Calculated properties

Compound; Symmetry; Case; Functional; Remark; Result; measured
In2SeS; -; ultrathin sheet; r2SCAN; -; "hole conductivity effective mass (directional harmonic mean) 4.658 m_0; in-plane ⟨Y2D⟩ 57.03 N/m"; -
Sr3HfTi2O9; P4/mmm; -1.2% uniaxial strain along [001]; r2SCAN+rVV10; doubtful; hole conductivity effective mass (directional harmonic mean) 1.241 m_0; -
ScGa2AlN4; P3m1; -; PBE; -; hole conductivity effective mass (directional harmonic mean) 0.780 m_0; -
ferroelectric LiNbO3; R3c; -3% uniaxial strain along [1-100]; PBEsol; -; "hole conductivity effective mass (directional harmonic mean) 1.802 m_0; total energy per atom referenced to zero strain 5.291 meV atom⁻¹; longitudinal stress in uniaxial tension (+) or compression (−) -5.447 GPa"; -
PbSnSSe; Pm; -3% biaxial strain in the (001) plane, other dimensions held; rev-vdW-DF2; -; "hole conductivity effective mass (directional harmonic mean) 0.354 m_0; total energy per atom referenced to zero strain 15.77 meV atom⁻¹; avg. in-plane stress (+ = tension) -3.303 GPa"; -
Ba2SnZrO6; P4/mmm; -; PBEsol+U; doubtful; hole conductivity effective mass (directional harmonic mean) 1.324 m_0; -
Mg3H4O5; P-3m1; +0.8% uniaxial strain along [1-100]; PBEsol+D3; -; hole conductivity effective mass (directional harmonic mean) 1.183 m_0; -
Mo4S3Se5; Pm; +1% uniaxial strain along [100]; PBE+D3(BJ); -; "hole conductivity effective mass (directional harmonic mean) 0.836 m_0; total energy per atom referenced to zero strain 1.011 meV atom⁻¹; longitudinal stress in uniaxial tension (+) or compression (−) 1.828 GPa"; -
SnO2; P6222; -; LDA; doubtful; hole conductivity effective mass (directional harmonic mean) 5.970 m_0; -
Sc3In2N5; R-3m; at 8 GPa; PBE; -; hole conductivity effective mass (directional harmonic mean) 0.402 m_0; -
TiO2; P3121; -1% uniaxial strain along [0001]; PBE; doubtful; hole conductivity effective mass (directional harmonic mean) 1.687 m_0; unstrained TiO2 (anatase, I41/amd): hole mass = 0.8 m_e
Cd4SSeTe2; Pm; at 1.5 GPa; PBE; doubtful; hole conductivity effective mass (directional harmonic mean) 0.155 m_0; -
Y2ScInN4; I-4m2; +1.5% biaxial strain in the (001) plane; PBE; doubtful; hole conductivity effective mass (directional harmonic mean) 0.374 m_0; -
ScCu2InO4; C2/m; +3% biaxial strain in the (010) plane; PBEsol; doubtful; hole conductivity effective mass (directional harmonic mean) 4.466 m_0; -
BaCaTi2O6; Amm2; -1.5% biaxial strain in the (001) plane, other dimensions held; PBE; -; "hole conductivity effective mass (directional harmonic mean) 1.292 m_0; total energy per atom referenced to zero strain 7.186 meV atom⁻¹; avg. in-plane stress (+ = tension) -5.823 GPa"; -
GaAlSb2; Cm; +0.8% uniaxial strain along [001]; r2SCAN+rVV10; -; hole conductivity effective mass (directional harmonic mean) 0.169 m_0; -
HfSiO4; Fmmm; -; optB88-vdW; doubtful; hole conductivity effective mass (directional harmonic mean) 1.794 m_0; -
YSc2Al2N5; Immm; -; rev-vdW-DF2; -; hole conductivity effective mass (directional harmonic mean) 0.400 m_0; -
Al8Se5S3; Cm; -; r2SCAN+D3(BJ); -; hole conductivity effective mass (directional harmonic mean) 0.596 m_0; -
WMo3S6Se2; Cm; at 3 GPa; PBE+D3(BJ); -; hole conductivity effective mass (directional harmonic mean) 0.661 m_0; -
ScAlO3; R3c; -; LDA; -; hole conductivity effective mass (directional harmonic mean) 1.096 m_0; -
SnSiO4; P2; -; LDA; -; hole conductivity effective mass (directional harmonic mean) 4.553 m_0; -
PbGe2SiS5; Cm; -; PBE; -; hole conductivity effective mass (directional harmonic mean) 0.530 m_0; -
Hg2ZnS3; C2; -; PBE+D3; -; hole conductivity effective mass (directional harmonic mean) 0.815 m_0; -